Calculated properties

Task: estimate the r2SCAN meta-GGA result for a Zn atom (bonded to 4 O; 2.38 Å from the defect) at interstitial H (charge +1; as a hydroxyl; nearest metals Zn at 2.4 Å, Zn at 2.4 Å, Ga at 2.7 Å, In at 2.9 Å and Zn at 3.4 Å) in underdense amorphous InGaZnO4 of density 4.75 g/cm³ (remark: not checked against measurements; a learned potential made the glass; without the cell's charged background, about 0.2 eV higher per unit of positive charge; with the core hole its sign may differ).
Answer: initial-state Zn 1s core-level binding energy shift relative to the Zn average in the defect-free film 0.50 eV and initial-state ΔBE(Zn 1s) vs. the same atom without the defect 0.49 eV